DFT results

Q: What does r2SCAN+U give for FePO4 (No. 5)?
A: The calculated least direct gap is 3.10 eV.

Task: estimate the HSE06 result for BaCaMo2O8 (C2/c).
Answer: calculated least direct gap 6.02 eV, density 3.62 g/cm³ and energy above competing phases 24 meV/atom

Q: What does HSE06 give for stibnite-type Bi2S3?
A: The calculated least direct gap is 2.00 eV.
As measured, Bi2S3 (Pnma) has a smallest direct gap of 1.7 eV (electrodeposited film).

Task: estimate the HSE06 result for Ba3In2S5I2 (I4/mmm).
Answer: calculated least direct gap 0.73 eV

Task: estimate the HSE06 result for OsRuHfSi (No. 216).
Answer: calculated least direct gap 1.34 eV

Task: estimate the r2SCAN+rVV10 result for VCs2Cl6 (No. 139).
Answer: calculated least direct gap 0.61 eV

Task: estimate the HSE06 result for TaAlMg2O6 (No. 146).
Answer: calculated least direct gap 6.41 eV, density 5.84 g/cm³ and energy above competing phases 48 meV/atom

Task: estimate the HSE06 result for LaCa3SbTe3 (No. 123).
Answer: calculated least direct gap 0.49 eV

Task: estimate the r2SCANh result for AlBaSiH (No. 31).
Answer: calculated least direct gap 1.59 eV, density 3.80 g/cm³ and energy above competing phases 14 meV/atom

Q: What does HSE06 give for BiCs2F5 (No. 107)?
A: The calculated least direct gap is 6.41 eV.

Task: estimate the HSE06 result for PtCs2Xe2 (No. 122).
Answer: calculated least direct gap 1.68 eV

Q: What does HSE06 give for Au2BaSiS4 (No. 23)?
A: The calculated least direct gap is 2.40 eV and the density is 5.70 g/cm³.

Q: What does HSE06 give for Tl2IBr (P4/mmm)?
A: The calculated least direct gap is 2.47 eV.

Task: estimate the HSE06 result for GaTl2NaF6 (No. 225).
Answer: calculated least direct gap 5.53 eV

Task: estimate the HSE06 result for PdCs3Sb (No. 63).
Answer: calculated least direct gap 0.22 eV

Q: What does HSE06 give for TaTlRb2S4 (No. 121)?
A: The calculated least direct gap is 3.60 eV.

Q: What does r2SCAN+D4 give for NH4PBr4 (No. 2)?
A: The calculated least direct gap is 2.71 eV.

Q: What does HSE06 give for TlOCl (No. 166)?
A: The calculated least direct gap is 1.84 eV.

Task: estimate the HSEsol result for Cs2PdSb2 (Cmcm).
Answer: calculated least direct gap 1.52 eV, density 4.98 g/cm³ and energy above competing phases 15 meV/atom

Task: estimate the HSEsol result for SnPbAg4Te4 (No. 164).
Answer: calculated least direct gap 1.01 eV, density 7.78 g/cm³ and energy above competing phases 6 meV/atom

Task: estimate the HSE06 result for NiLiKP2 (No. 63).
Answer: calculated least direct gap 1.57 eV

Q: What does HSE06 give for RbFrI2 (No. 166)?
A: The calculated least direct gap is 4.69 eV.

Q: What does r2SCAN give for Mg2CaF6 (No. 193)?
A: The calculated least direct gap is 8.12 eV.

Q: What does r2SCAN+U give for MoPdCsF6 (No. 74)?
A: The calculated least direct gap is 1.77 eV.